First-principles data

zinc-blende SiC (3C, F-43m) with 6.25% Be substitution on the Si sublattice (3.0×10²¹ dopants/cm³), neutral impurities periodically arranged on sites of -43m symmetry, undoped crystal's r2SCAN cell dimensions, no spin-orbit interaction by LAK on r²SCAN geometries (remark: not checked against measurements; another form is close in energy, and other methods may prefer it; the band is ill-defined at some k-points; the mass is rough, as the band is strongly mixed) -> band velocity relative to the undoped band's (corrected for the array's band folding, at the Fermi surface) 0.92
AlAs (F-43m) with Si on 1.56% of the Al sites (3.4×10²⁰ cm⁻³), periodic array of neutral dopants, at the undoped r2SCAN lattice, no spin-orbit coupling by DFT-r2SCAN (remark: not checked against measurements) -> band velocity relative to the undoped band's (corrected for the array's band folding, at the Fermi surface) 0.95, spectral weight kept by the unfolded band (at the Fermi surface) 91 %, share of the band on Si (at the Fermi surface) 6.4 %, share of the band on the replaced atom before doping (at the Fermi surface) 0.9 %
GaAs (space group F-43m) doped with 6.9×10²⁰ cm⁻³ P occupying 3.12% of the As sublattice, periodically repeated neutral dopants, lattice constants fixed at the undoped r2SCAN values, no SOC by LAK on r²SCAN geometries (remark: not checked against measurements) -> band velocity relative to the undoped band's (corrected for the array's band folding, conduction band, at the level that one electron per dopant would reach) 0.99, spectral weight kept by the unfolded band (conduction band, at the level that one electron per dopant would reach) 100 %, share of the band on P (conduction band, at the level that one electron per dopant would reach) 1.6 %, share of the band on the replaced atom before doping (conduction band, at the level that one electron per dopant would reach) 1.2 %
BAs (space group F-43m) doped with 5.7×10²⁰ cm⁻³ Be occupying 1.56% of the B sublattice, periodically repeated neutral dopants, lattice constants fixed at the undoped r2SCAN values, no SOC by LAK on r²SCAN geometries (remark: not checked against measurements) -> band velocity relative to the undoped band's (corrected for the array's band folding, at the Fermi surface) 0.97, spectral weight kept by the unfolded band (at the Fermi surface) 93 %, share of the band on Be (at the Fermi surface) 2.2 %, share of the band on the replaced atom before doping (at the Fermi surface) 0.7 %
AlP (F-43m) with Zn on 6.25% of the Al sites (1.5×10²¹ cm⁻³), periodic array of neutral dopants, at the undoped r2SCAN lattice, no spin-orbit coupling by TASK on r²SCAN geometries (remark: not checked against measurements) -> band velocity relative to the undoped band's (corrected for the array's band folding, at the Fermi surface) 1, spectral weight kept by the unfolded band (at the Fermi surface) 71 %, share of the band on Zn (at the Fermi surface) 7.1 %, share of the band on the replaced atom before doping (at the Fermi surface) 1.0 %
7.6×10²⁰ cm⁻³ Pb-doped SiC (polytype 3C, F-43m, Si-site dopant fraction 1.56%), periodically repeated neutral dopants, lattice constants fixed at the undoped r2SCAN values, no SOC by HSE06 on r²SCAN geometries (remark: not checked against measurements) -> band velocity relative to the undoped band's (corrected for the array's band folding, conduction band, at the level that one electron per dopant would reach) 0.99, spectral weight kept by the unfolded band (conduction band, at the level that one electron per dopant would reach) 98 %, share of the band on Pb (conduction band, at the level that one electron per dopant would reach) 1.4 %, share of the band on the replaced atom before doping (conduction band, at the level that one electron per dopant would reach) 1.1 %
InAs (F-43m) with Ca on 1.56% of the In sites (2.8×10²⁰ cm⁻³), periodic array of neutral dopants, at the undoped r2SCAN+rVV10 lattice, no spin-orbit coupling by LAK on r²SCAN geometries (remark: not checked against measurements) -> band velocity relative to the undoped band's (corrected for the array's band folding, at the Fermi surface) 0.89, spectral weight kept by the unfolded band (at the Fermi surface) 93 %, share of the band on Ca (at the Fermi surface) 1.4 %, share of the band on the replaced atom before doping (at the Fermi surface) 0.4 %
Si-doped InAlP2 (P-4m2, 3.12% of Al sites substituted, 3.4×10²⁰ cm⁻³), ordered alloy, periodically repeated neutral dopants, lattice constants fixed at the undoped r2SCAN values, no SOC by LAK on r²SCAN geometries (remark: not checked against measurements) -> band velocity relative to the undoped band's (corrected for the array's band folding, conduction band, at the level that 0.5 electrons per dopant would reach) 0.94, spectral weight kept by the unfolded band (conduction band, at the level that 0.5 electrons per dopant would reach) 88 %, share of the band on Si (conduction band, at the level that 0.5 electrons per dopant would reach) 5.4 %, share of the band on the replaced atom before doping (conduction band, at the level that 0.5 electrons per dopant would reach) 0.6 %
MgZnO2:Sn (Pmc2₁, No. 26) with Sn substituting for 3.12% of the Zn (6.6×10²⁰ cm⁻³), ordered alloy, periodically repeated neutral dopants, lattice constants fixed at the undoped r2SCAN values, no SOC by TASK on r²SCAN geometries (remark: not checked against measurements) -> band velocity relative to the undoped band's (corrected for the array's band folding, conduction band, at the level that one electron per dopant would reach) 0.93, spectral weight kept by the unfolded band (conduction band, at the level that one electron per dopant would reach) 85 %, share of the band on Sn (conduction band, at the level that one electron per dopant would reach) 2.7 %, share of the band on the replaced atom before doping (conduction band, at the level that one electron per dopant would reach) 1.1 %
diamond (Fd-3m) with Ge on 3.12% of the C sites (5.5×10²¹ cm⁻³), periodic array of neutral dopants, at the undoped r2SCAN lattice, no spin-orbit coupling by TASK on r²SCAN geometries (remark: not checked against measurements) -> band velocity relative to the undoped band's (corrected for the array's band folding, conduction band, at the level that one electron per dopant would reach) 0.97, spectral weight kept by the unfolded band (conduction band, at the level that one electron per dopant would reach) 89 %, share of the band on Ge (conduction band, at the level that one electron per dopant would reach) 6.6 %, share of the band on the replaced atom before doping (conduction band, at the level that one electron per dopant would reach) 3.1 %
heavily doped InGaZnO4 (R3m) in which 1.4×10²¹ iodine atoms per cm³ replace 2.78% of the oxygen atoms, Ga and Zn each in their own layers, supercell of neutral dopants, dopant site with 1 Ga and 3 Zn nearest neighbors, lattice constants from undoped r2SCAN, SOC not included by LAK on r²SCAN geometries (remark: not checked against measurements) -> band velocity relative to the undoped band's (corrected for the array's band folding, at the Fermi surface) 1, spectral weight kept by the unfolded band (at the Fermi surface) 92 %, share of the band on I (at the Fermi surface) 1.6 %, share of the band on the replaced atom before doping (at the Fermi surface) 1.2 %
I-doped wurtzite CdSe (P6₃mc) with 6.25% of the Se sites replaced by I (1.1×10²¹ cm⁻³), periodic doping, neutral charge state, lattice vectors held at pristine r2SCAN+rVV10 values, SOC off by HSE06 on r²SCAN geometries (remark: not checked against measurements) -> band velocity relative to the undoped band's (corrected for the array's band folding, at the Fermi surface) 1.01, spectral weight kept by the unfolded band (at the Fermi surface) 95 %, share of the band on I (at the Fermi surface) 2.5 %, share of the band on the replaced atom before doping (at the Fermi surface) 3.4 %
MoS2 (2H polytype, P63/mmc) containing 3.7×10²⁰ Te atoms per cm³ on 1% of its S lattice sites, bulk layered structure, periodically repeated neutral impurities, r2SCAN+rVV10 lattice of the pure host, spin-orbit coupling not included by TASK on r²SCAN+rVV10 geometries (remark: not checked against measurements) -> band velocity relative to the undoped band's (corrected for the array's band folding, conduction band, at the level that one electron per dopant would reach) 1.04, spectral weight kept by the unfolded band (conduction band, at the level that one electron per dopant would reach) 96 %, share of the band on Te (conduction band, at the level that one electron per dopant would reach) 0.8 %, share of the band on the replaced atom before doping (conduction band, at the level that one electron per dopant would reach) 0.3 %
heavily bromine-doped ZnSe (F-43m, 1.4×10²¹ dopant atoms/cm³ on 6.25% of the selenium sites), periodically repeated neutral dopants, lattice constants fixed at the undoped r2SCAN values, no SOC by LAK on r²SCAN geometries (remark: not checked against measurements) -> band velocity relative to the undoped band's (corrected for the array's band folding, at the Fermi surface) 0.98, spectral weight kept by the unfolded band (at the Fermi surface) 94 %, share of the band on Br (at the Fermi surface) 3.6 %, share of the band on the replaced atom before doping (at the Fermi surface) 2.7 %
InGaZnO4 (R3m) with Pb on 11.1% of the Zn sites (1.4×10²¹ cm⁻³), crystal with Ga and Zn in separate layers, periodic array of neutral dopants, at the undoped r2SCAN lattice, no spin-orbit coupling by LAK on r²SCAN geometries (remark: not checked against measurements) -> band velocity relative to the undoped band's (corrected for the array's band folding, conduction band, at the level that one electron per dopant would reach) 0.91, spectral weight kept by the unfolded band (conduction band, at the level that one electron per dopant would reach) 83 %, share of the band on Pb (conduction band, at the level that one electron per dopant would reach) 2.9 %, share of the band on the replaced atom before doping (conduction band, at the level that one electron per dopant would reach) 0.9 %
GaSb (space group F-43m) doped with 2.7×10²⁰ cm⁻³ Se occupying 1.56% of the Sb sublattice, periodic doping, neutral charge state, lattice vectors held at pristine r2SCAN+rVV10 values, SOC off by DFT-r2SCAN (remark: not checked against measurements) -> band velocity relative to the undoped band's (corrected for the array's band folding, at the Fermi surface) 0.98, spectral weight kept by the unfolded band (at the Fermi surface) 96 %, share of the band on Se (at the Fermi surface) 3.5 %, share of the band on the replaced atom before doping (at the Fermi surface) 0.8 %
In2O3:S (Ia-3, 4.17% of O sites, [S] = 1.9×10²¹ cm⁻³), periodically repeated neutral dopants, lattice constants fixed at the undoped r2SCAN values, no SOC by LAK on r²SCAN geometries (remark: not checked against measurements) -> band velocity relative to the undoped band's (corrected for the array's band folding, conduction band, at the level that one electron per dopant would reach) 0.99, spectral weight kept by the unfolded band (conduction band, at the level that one electron per dopant would reach) 95 %, share of the band on S (conduction band, at the level that one electron per dopant would reach) 2.5 %, share of the band on the replaced atom before doping (conduction band, at the level that one electron per dopant would reach) 1.9 %
substitutionally Mo-doped Zn2SnO4 (P4122) (12.5% of Sn sites, 1.5×10²¹ cm⁻³), periodically repeated neutral dopants, lattice constants fixed at the undoped r2SCAN values, no SOC by HSE06 on r²SCAN geometries (remark: not checked against measurements) -> band velocity relative to the undoped band's (corrected for the array's band folding, conduction band, at the level that one electron per dopant would reach) 0.91, spectral weight kept by the unfolded band (conduction band, at the level that one electron per dopant would reach) 84 %, share of the band on Mo (conduction band, at the level that one electron per dopant would reach) 8.1 %, share of the band on the replaced atom before doping (conduction band, at the level that one electron per dopant would reach) 3.0 %
GaP (F-43m) with S on 6.25% of the P sites (1.5×10²¹ cm⁻³), periodic array of neutral dopants, at the undoped r2SCAN lattice, no spin-orbit coupling by TASK on r²SCAN geometries (remark: not checked against measurements) -> band velocity relative to the undoped band's (corrected for the array's band folding, at the Fermi surface) 0.98, spectral weight kept by the unfolded band (at the Fermi surface) 88 %, share of the band on S (at the Fermi surface) 4.9 %, share of the band on the replaced atom before doping (at the Fermi surface) 2.5 %
In2O3 (Ia-3) with Se on 2.08% of the O sites (9.5×10²⁰ cm⁻³), periodic array of neutral dopants, at the undoped r2SCAN lattice, no spin-orbit coupling by TASK on r²SCAN geometries (remark: not checked against measurements) -> band velocity relative to the undoped band's (corrected for the array's band folding, conduction band, at the level that one electron per dopant would reach) 1, spectral weight kept by the unfolded band (conduction band, at the level that one electron per dopant would reach) 96 %, share of the band on Se (conduction band, at the level that one electron per dopant would reach) 1.4 %, share of the band on the replaced atom before doping (conduction band, at the level that one electron per dopant would reach) 0.9 %
P-4m2 InAlP2 doped with 6.8×10^20 cm^-3 C on P sites (3.12% substitution), ordered alloy, periodically repeated neutral dopants, lattice constants fixed at the undoped r2SCAN values, no SOC by TASK on r²SCAN geometries (remark: not checked against measurements) -> band velocity relative to the undoped band's (corrected for the array's band folding, at the Fermi surface) 0.97, spectral weight kept by the unfolded band (at the Fermi surface) 97 %, share of the band on C (at the Fermi surface) 2.8 %, share of the band on the replaced atom before doping (at the Fermi surface) 2.5 %
SiGe (space group F-43m) doped with 3.7×10²⁰ cm⁻³ Tl occupying 1.56% of the Si sublattice, ordered alloy, periodically repeated neutral dopants, lattice constants fixed at the undoped r2SCAN values, no SOC by LAK on r²SCAN geometries (remark: not checked against measurements; the mass is rough, as the band is strongly mixed) -> band velocity relative to the undoped band's (corrected for the array's band folding, at the Fermi surface) 0.86
MgZnO2 (Pmc21) with 12.5% of the Zn sites occupied by Sn (2.6×10²¹ cm⁻³), ordered alloy, periodically repeated neutral dopants, lattice constants fixed at the undoped r2SCAN values, no SOC by HSE06 on r²SCAN geometries (remark: not checked against measurements; the host is distorted throughout the cell) -> band velocity relative to the undoped band's (corrected for the array's band folding, conduction band, at the level that one electron per dopant would reach) 0.75, spectral weight kept by the unfolded band (conduction band, at the level that one electron per dopant would reach) 74 %, share of the band on Sn (conduction band, at the level that one electron per dopant would reach) 11 %, share of the band on the replaced atom before doping (conduction band, at the level that one electron per dopant would reach) 3.9 %
InGaZnO4 (R3m) with Ta on 11.1% of the Zn sites (1.4×10²¹ cm⁻³), crystal with Ga and Zn in separate layers, periodic array of neutral dopants, at the undoped r2SCAN lattice, site symmetry m, no spin-orbit coupling by TASK on r²SCAN geometries (remark: not checked against measurements; another form is close in energy, and other methods may prefer it) -> band velocity relative to the undoped band's (corrected for the array's band folding, at the Fermi surface) 1, spectral weight kept by the unfolded band (at the Fermi surface) 91 %, share of the band on Ta (at the Fermi surface) 4.2 %, share of the band on the replaced atom before doping (at the Fermi surface) 1.1 %
ZnSe (space group F-43m) doped with 6.9×10²⁰ cm⁻³ Li occupying 3.12% of the Zn sublattice, periodically repeated neutral dopants, lattice constants fixed at the undoped r2SCAN values, no SOC by TASK on r²SCAN geometries (remark: not checked against measurements) -> band velocity relative to the undoped band's (corrected for the array's band folding, at the Fermi surface) 0.96, spectral weight kept by the unfolded band (at the Fermi surface) 96 %, share of the band on Li (at the Fermi surface) 0.4 %, share of the band on the replaced atom before doping (at the Fermi surface) 0.7 %
ZnSe (space group F-43m) doped with 3.4×10²⁰ cm⁻³ Br occupying 1.56% of the Se sublattice, periodically repeated neutral dopants, lattice constants fixed at the undoped r2SCAN values, no SOC by DFT-r2SCAN (remark: not checked against measurements) -> band velocity relative to the undoped band's (corrected for the array's band folding, at the Fermi surface) 0.99, spectral weight kept by the unfolded band (at the Fermi surface) 98 %, share of the band on Br (at the Fermi surface) 1.1 %, share of the band on the replaced atom before doping (at the Fermi surface) 0.9 %
GaAlAs2 (space group P-4m2) with 6.25% of the As atoms replaced by Si (1.4×10²¹ cm⁻³), ordered alloy, periodically repeated neutral dopants, lattice constants fixed at the undoped r2SCAN values, no SOC by DFT-r2SCAN (remark: not checked against measurements) -> band velocity relative to the undoped band's (corrected for the array's band folding, at the Fermi surface) 1.02, spectral weight kept by the unfolded band (at the Fermi surface) 72 %, share of the band on Si (at the Fermi surface) 12 %, share of the band on the replaced atom before doping (at the Fermi surface) 4.8 %
InAs (space group F-43m) doped with 5.6×10²⁰ cm⁻³ Al occupying 3.12% of the In sublattice, periodic doping, neutral charge state, lattice vectors held at pristine r2SCAN+rVV10 values, SOC off by TASK on r²SCAN geometries (remark: not checked against measurements) -> band velocity relative to the undoped band's (corrected for the array's band folding, conduction band, at the level that one electron per dopant would reach) 0.99, spectral weight kept by the unfolded band (conduction band, at the level that one electron per dopant would reach) 98 %, share of the band on Al (conduction band, at the level that one electron per dopant would reach) 0.8 %, share of the band on the replaced atom before doping (conduction band, at the level that one electron per dopant would reach) 1.8 %
MgZnO2 (Pmc21) with 6.25% of the Mg sites occupied by Ce (1.3×10²¹ cm⁻³), ordered alloy, periodically repeated neutral dopants, lattice constants fixed at the undoped r2SCAN values, no SOC by DFT-r2SCAN (remark: not checked against measurements; dopant states pin the Fermi level, so the carrier count is an estimate) -> band velocity relative to the undoped band's (corrected for the array's band folding, conduction band, at the level that one electron per dopant would reach) 0.94, spectral weight kept by the unfolded band (conduction band, at the level that one electron per dopant would reach) 86 %, share of the band on Ce (conduction band, at the level that one electron per dopant would reach) 12 %, share of the band on the replaced atom before doping (conduction band, at the level that one electron per dopant would reach) 0.6 %
In2O3 (Ia-3) with I on 1.04% of the O sites (4.8×10²⁰ cm⁻³), periodic array of neutral dopants, at the undoped r2SCAN lattice, no spin-orbit coupling by TASK on r²SCAN geometries (remark: not checked against measurements) -> band velocity relative to the undoped band's (corrected for the array's band folding, at the Fermi surface) 1, spectral weight kept by the unfolded band (at the Fermi surface) 97 %, share of the band on I (at the Fermi surface) 0.8 %, share of the band on the replaced atom before doping (at the Fermi surface) 0.4 %
Fd-3m diamond doped to a level of 1.4×10²¹/cm³ by replacing 0.781% of its C with Si, periodically repeated neutral dopants, lattice constants fixed at the undoped r2SCAN values, no SOC by LAK on r²SCAN geometries (remark: not checked against measurements) -> band velocity relative to the undoped band's (corrected for the array's band folding, conduction band, at the level that one electron per dopant would reach) 1, spectral weight kept by the unfolded band (conduction band, at the level that one electron per dopant would reach) 95 %, share of the band on Si (conduction band, at the level that one electron per dopant would reach) 1.7 %, share of the band on the replaced atom before doping (conduction band, at the level that one electron per dopant would reach) 0.8 %
InSb (F-43m) with Si on 3.12% of the Sb sites (4.5×10²⁰ cm⁻³), periodic array of neutral dopants, at the undoped r2SCAN+rVV10 lattice, no spin-orbit coupling by TASK on r²SCAN geometries (remark: not checked against measurements) -> band velocity relative to the undoped band's (corrected for the array's band folding, at the Fermi surface) 0.99, spectral weight kept by the unfolded band (at the Fermi surface) 99 %, share of the band on Si (at the Fermi surface) 1.6 %, share of the band on the replaced atom before doping (at the Fermi surface) 2.5 %